DFT results

Formula, Space group, Functional, Result
Cu7O8, C2/m, r2SCAN+U+rVV10, maximum on-site magnetic moment 0.62 Bohr magnetons; μ_0M_s 0.01 T; magnitude of the spin polarization at the Fermi level 49 %; FM stabilisation energy against the most favourable competing order -28 meV per magnetic atom
MgBr2 (magnesium dibromide), P-31m, r²SCAN, magnetization M 0.00 Bohr magnetons per atom